Compound, Space group, Method, Δn at 589 nm (for hν < direct Eg), Refractive index at 589 nm (for photon energies below the direct gap)
Hg2TaOF4, P-1, "r²SCAN+rVV10 with independent particles and HSE06's gap, at 589 nm", 2.270, 2.92